At the HSE06-D3(BJ)//r²SCAN+rVV10 with a ωB97M-V cluster correction level, the etch step (*O)SiF3 + ClF3(g) → *OClF2 + SiF4(g) (ClF3 breaking the last Si-O back bond; once the site has reacted with 1 HF) on amorphous SiO2 with 4.1 × 10¹⁴ F atoms/cm² (four-coordinate Si site, Si-F = 1.56/1.57/1.57 Å and Si-O = 1.61 Å in the initial state, 1.61 Å bond dissociates, 1.45 nm² periodic cell) (remark: r2SCAN+rVV10 missed its lab check on barriers; a lower path may exist; one patch of a glass that a learned potential made; one site of one small amorphous model; other bonds change too; the surface is metastable, as it has a lower form) shows a reverse barrier (from the adsorbed products) of 0.69 eV.
At the r²SCAN+rVV10 level, a C dangling bond (backed by three C, a C on a Si site of the top layer) near the interface of SiO2 on the polar faces of 4H-SiC (model 4) (0.9 Å into the 4H-SiC from interface 1, the Si face, (0001), of 4H-SiC against SiO2, total charge 0, reaction: C-H + H2O → C-OH + H2) (remark: one path at one site in one model; the products have a lower arrangement; not checked against measurements) shows a reverse barrier of 1.71 eV and a reaction energy (final less initial state) of 2.93 eV.
According to DFT (r2SCAN), an N DB with three Ga back bonds near the Si3N4/(1-100) GaN interface (1.0 Å into the GaN from interface 2, total charge 0, reaction: N• + H2 → N-H + H) (remark: one path at one site in one model; a doubtful saddle; no saddle lies above both ends; more than one step, with one saddle converged; not checked against measurements) has a reverse barrier of 1.00 eV.
According to HSE06-D3(BJ)//r²SCAN+rVV10 with a ωB97M-V cluster correction, the etch step (*Si)SiF3 + *Si-F → *Si-*Si + SiF4(g) (SiF4 leaving, with a neighbour's F; once the site has reacted with 2 F2) on (110) surface of silicon with every outermost atom terminated by a single fluorine atom (periodic slab with a lateral area of 1.25 nm²) (remark: r2SCAN+rVV10 missed its lab check on barriers; a higher saddle may lie on the way; may include the relief of strain in an etched pit; the saddle covers only a later part of the step; the saddle covers only part of the step) has a reverse barrier (from the adsorbed products) of 2.16 eV.
At the rev-vdW-DF2//r²SCAN+rVV10 level, the reaction GaCl3(g) → GaCl2* + Cl* (dissociative adsorption; GaCl2 goes to the Ga atom and Cl to the As atom) at a threefold atom at the trench's edge and the dimer atom that it bears (bare Ga and bare As) on clean GaAs(001)-(2×4)β2 (2.55 nm² slab cell) (remark: r2SCAN+rVV10 missed its lab check on barriers; one fragment hasn't reached its own site; other bonds change too) shows a reverse barrier of 0.06 eV.
According to HSE06-D3(BJ)//r²SCAN+rVV10, the etch step (*Ge)Si(OH)3 + H2O(g) → *GeH + Si(OH)4(g) (H2O breaking the last Si-Ge back bond; once the site has reacted with 2 H2O) on H/Si0.5Ge0.5(100)-(2×1) at a coverage of one H on each dimer atom (four-coordinate Si site, Si-O = 1.63/1.64/1.64 Å and Si-Ge = 2.39 Å in the initial state, 2.39 Å bond dissociates, 1.22 nm² periodic cell) (remark: r2SCAN+rVV10 missed its lab check on barriers; may include the relief of strain in an etched pit; one random arrangement of the alloy) has a reverse barrier (from the adsorbed products) of 1.96 eV.
At the hybrid DFT (HSE06) level, a Si DB with three Si nearest neighbours near the interface of Si(001)/SiO2/HfO2 (0.6 Å into the Si from interface 4, the lower (001) face of Si against SiO2, total charge 0, reaction: Si-H → bare Si + H on a nearby anion) (remark: one path at one site in one model; the products have a lower arrangement; this method missed its lab check) shows a reverse barrier of 0.18 eV and a reaction energy (final less initial state) of 2.04 eV.
At the HISS level, a Si dangling bond (backed by three Si, a model of the Pb1 centre) near the interface of Si4O5N2/Si(001) (1.0 Å into the Si from interface 2, total charge -1, reaction: Si-H → bare Si + H in a nearby bond) (remark: one path at one site in one model; the products have a lower arrangement; a carrier stays in the bands, so the reacting atoms have another charge; the same calculation in HSE06 missed its lab check) shows a reverse barrier of 0.46 eV and a reaction energy (final less initial state) of 2.29 eV.
According to HISS, regular network Si-O bond near the interface of a-SiO2 with an a-ZrO2 overlayer (1.4 Å into the amorphous SiO2 from interface 1, total charge 0, reaction: Si-O + H2 → Si-H + H-O) (remark: one path at one site in one model; the products have a lower arrangement; not checked against measurements) has a reverse barrier of 1.15 eV and a reaction energy (final less initial state) of 3.02 eV.
At the hybrid DFT (HSE06) level, oxygen vacancy near the a-HfO2/a-InGaZn4O7 interface (6.7 Å into the amorphous InGaZn4O7 from interface 1, total charge +2, reaction: H in the O vacancy + H on a nearby anion → the vacancy + H2) (remark: one path at one site in one model; not checked against measurements) shows a reverse barrier of 0.40 eV.
At the HISS level, oxygen vacancy near the a-Al2O3/a-InGaZnO4 interface (1.6 Å into the amorphous InGaZnO4 from interface 2, total charge +1, reaction: H in the O vacancy → the vacancy + H on a nearby anion) (remark: one path at one site in one model; the products have a lower arrangement; not checked against measurements) shows a reverse barrier of 1.06 eV and a reaction energy (final less initial state) of 0.74 eV.
At the RPBE level, a near-interface Si dangling bond with three O back-bonds at SiO2/Si-strained Si0.5Ge0.5(001) (3.6 Å into the amorphous SiO2 from interface 2, total charge 0, reaction: Si• + H2O → Si-OH + H) (remark: one path at one site in one model; an end point may not be fully relaxed; not checked against measurements) shows a reverse barrier of 0.63 eV.
At the r²SCAN+rVV10 level, a trivalent germanium defect bonded to three oxygen atoms near the boundary between nitrided GeO2 and (001) germanium (5.1 Å into the amorphous GeO2 from interface 1, total charge 0, reaction: Ge• + H2 → Ge-H + H) (remark: one path at one site in one model; the end was held apart, and is no minimum; a doubtful saddle; no saddle lies above both ends; not checked against measurements) shows a reverse barrier of 0.00 eV.
At the LC-ωPBE level, threefold-coordinated Si with back bonds to one Ge, one O and one Si near the interface of HfO2/SiO2 on Si-strained Si0.75Ge0.25(001) (0.6 Å into the Si0.75Ge0.25 from interface 1, the upper (001) face of Si0.75Ge0.25 against SiO2, total charge 0, reaction: Si• + H2S → Si-SH + H) (remark: one path at one site in one model; the released atom ends up bonded, not free; an end point may not be fully relaxed; more than one step, with one saddle converged; the path dips below its end; not checked against measurements) shows a reverse barrier of 0.37 eV.
At the HSE06-D3(BJ)//r²SCAN+rVV10 level, the reaction O-H* + SiH2(NEt2)2 → O-SiH2(NEt2)* + HNEt2 (first ligand exchange) on hydroxylated m-HfO2(-111) (2.3 terminal OH nm⁻², 2.3 bridging OH nm⁻²) (1.31 nm² slab cell) (remark: r2SCAN+rVV10 missed its lab check on barriers; a barrierless path may exist; a higher saddle may lie on the way; a lower path may exist; the by-product is still bonded; the reference surface relaxed to a lower form) shows a reverse barrier (from the adsorbed products) of 0.20 eV.
At the hybrid DFT (HSE06) level, host O atom near the interface of a-SiO2 on a-InGaZnO4 (4.2 Å into the amorphous InGaZnO4 from interface 1, total charge +1, reaction: O-H → H on another O, sought towards the channel's middle) (remark: one path at one site in one model; not checked against measurements) shows a reverse barrier of 0.35 eV.
At the hybrid DFT (HSE06) level, oxygen vacancy near the a-HfO2/a-InGa3Zn2O8 interface (0.7 Å into the amorphous InGa3Zn2O8 from interface 1, total charge 0, reaction: the O vacancy + H2 → 2 H on its cations) (remark: one path at one site in one model; an end point may not be fully relaxed; may include a change elsewhere in the stack; the products have a lower arrangement; not checked against measurements) shows a reverse barrier of 0.45 eV and a reaction energy (final less initial state) of 0.99 eV.
At the r²SCAN+rVV10 level, the etch step *GaF + HF(g) → *GaF-F + H (on 1 N) (HF splitting its H-F bond) on GaN(0001), with three F for every four top Ga atoms (four-coordinate nitrogen site, initial bond distances to gallium 1.95, 1.95, 1.95 and 1.97 Å, 1.05 nm² cell) (remark: not checked against measurements; a higher saddle may lie on the way; a lower path may exist; the polar slab has an unscreened field; the saddle covers only a later part of the step; the saddle covers only part of the step) shows a reverse barrier of 0.72 eV.
At the HISS level, a Si dangling bond (backed by two Si and one Ge, a centre of the Pb family) near the interface of SiO2/Si0.75Ge0.25(001) interface with the Si0.75Ge0.25 strained to Si (0.9 Å into the Si0.75Ge0.25 from interface 1, total charge +1, reaction: Si-H + H in a bond of the channel → bare Si + H2) (remark: one path at one site in one model; the same calculation in HSE06 missed its lab check) shows a reverse barrier of 0.62 eV.
At the hybrid DFT (HSE06) level, the Si2N• dangling-bond center near the nitrided SiO2/Si(110) interface (0.3 Å into the amorphous SiO2 from interface 2, total charge +1, reaction: N-H + H in a bond of the channel → bare N + H2) (remark: one path at one site in one model; the atom ends bonded to another, not bare; a route with other bond changes is lower; not checked against measurements) shows a reverse barrier of 1.80 eV.
According to rev-vdW-DF2//r²SCAN+rVV10, the etch step (*N)3Si(NH2) + HF(g) + HF(g) → (*N)2SiF(NH2) + *NH + HF(g) (HF breaking the Si-N back bond, with a second HF as the proton's relay) on (10-10) face of beta-Si3N4 carrying 4.5 NH2 and 4.5 NH groups per square nanometer (periodic slab with a lateral area of 1.32 nm²) (remark: r2SCAN+rVV10 missed its lab check on barriers; a higher saddle may lie on the way; a lower path may exist; the saddle covers only a later part of the step; the saddle covers only part of the step) has a reverse barrier (from the adsorbed products) of 1.36 eV.
At the r²SCAN+rVV10 level, the ligand transfer F* + SiCl2(CH3)2 → Cl* + SiFCl(CH3)2, which hands Cl to a top Y atom (originally bonded to 8 F) on (010) YF3 surface (lateral cell area of 1.66 nm²) (remark: this method missed its lab check on barriers; a higher saddle may lie on the way; the saddle covers only a later part of the step; the saddle covers only part of the step) shows a reverse barrier (from the adsorbed products) of 1.09 eV.
According to r²SCAN+rVV10, the reaction AlMe2* → AlMe* + Me* (further dissociation; following AlMe3 → AlMe2* + Me*; the grafted Al is bonded to three Ru of the surface) on unpassivated Ru(0001) surface (1.01 nm² slab cell) (remark: not checked against measurements; a higher saddle may lie on the way; a ligand had already left the adsorbed group, unlike in the equation; other bonds change too; the starting fragment isn't quite the equation's; the surface rearranged as it relaxed) has a reverse barrier of 0.39 eV.
According to RPBE//r²SCAN+rVV10, the reaction Ge2H6(g) → GeH3* + GeH3* (dissociative adsorption) at the two atoms of one dimer (bare Si and bare Si) on H-passivated Si0.25Ge0.75(001)-2×1, except at the reaction site (2.51 nm² slab cell) (remark: r2SCAN+rVV10 missed its lab check on barriers; a lower path may exist; one random arrangement of the alloy; other bonds change too; the product isn't quite the equation's) has a reverse barrier of 1.25 eV.
At the HISS level, an As dangling bond (back-bonded to two Ga and one Al) near the Al2O3/As-terminated GaAs(001) interface (1.0 Å into the GaAs from interface 2, the lower As-terminated (001) face of GaAs against Al2O3, total charge 0, reaction: As• + H2O → As-OH + H) (remark: one path at one site in one model; the released atom ends up bonded, not free; an end point may not be fully relaxed; the end is hardly a minimum; more than one step, with one saddle converged; the products have a lower arrangement; not checked against measurements) shows a reverse barrier of 0.05 eV.
According to HISS, an N dangling bond (backed by two Si and one Al) near the interface of Si3N4 on the polar faces of Al0.25Ga0.75N (1.2 Å into the amorphous Si3N4 from interface 1, the metal face, (0001), of Al0.25Ga0.75N against Si3N4, total charge 0, reaction: N-H + H′2 → N-H′ + HH′) (remark: one path at one site in one model; an end point may not be fully relaxed; more than one step, with one saddle converged; the path dips below its end; not checked against measurements) has a reverse barrier of 1.31 eV.
According to rev-vdW-DF2//r²SCAN+rVV10, the reaction GeH4(g) → GeH3* + H* (dissociative adsorption) at the two atoms of one dimer (bare Ge and bare Ge) on otherwise Cl-passivated Ge(001)-2×1 surface (2.56 nm² slab cell) (remark: r2SCAN+rVV10 missed its lab check on barriers; other bonds change too; the product isn't quite the equation's) has a reverse barrier of 0.42 eV.
According to HISS, an O vacancy near the interface of amorphous Al2O3 on amorphous InGa3Zn2O8 (1.1 Å into the amorphous InGa3Zn2O8 from interface 1, total charge +2, reaction: H in the O vacancy + H on a nearby anion → the vacancy + H2) (remark: one path at one site in one model; not checked against measurements) has a reverse barrier of 0.65 eV.
At the r²SCAN+rVV10 level, the reaction P (second layer) + Si (top layer) → P (top layer) + Si (second layer) (direct exchange between the top two layers; the two bonded atoms swap places directly, with no adatom or vacancy to help) on clean Si(001) 2×1 (2.36 nm² slab cell) (remark: not checked against measurements; a bare dimer is flat rather than buckled in some state; a structure isn't fully relaxed; its electronic state is in doubt) shows a reverse barrier of 2.09 eV.
At the HISS level, an O vacancy near the interface of amorphous Al2O3 on cubic bixbyite In2O3(001) (1.2 Å into the amorphous Al2O3 from interface 1, total charge +2, reaction: H in the O vacancy + H on a nearby anion → the vacancy + H2) (remark: one path at one site in one model; not checked against measurements) shows a reverse barrier of 0.55 eV.
According to r²SCAN+rVV10, the reaction O-H* + Mo(NtBu)2(NMe2)2 → O-Mo(NtBu)2(NMe2)* + HNMe2 (first ligand exchange) on hydroxylated (0001) surface of α-Al2O3 with a bridging OH density of 15.3 nm⁻² (1.37 nm² slab cell) (remark: this method missed its lab check on barriers; other bonds change too) has a reverse barrier (from the adsorbed products) of 0.41 eV.
According to r²SCAN+rVV10, the reaction O-H* + O-Zr(NMe2)3* → (O)2Zr(NMe2)2* + HNMe2 (later ligand exchange; following O-H* + Zr(NMe2)4 → O-Zr(NMe2)3* + HNMe2; the grafted Zr is bonded to one O and one OH of the surface) on amorphous InGaZnO4 with 6.9 OH per nm² (1.16 nm² cell) (remark: this method missed its lab check on barriers; a lower path may exist; may be largely strain; one patch of a glass that a learned potential made; other bonds change too; the saddle may be that of another motion) has a reverse barrier (from the adsorbed products) of 0.72 eV and an overall barrier (largest rise from any state to a later one, desorption included) of 0.85 eV.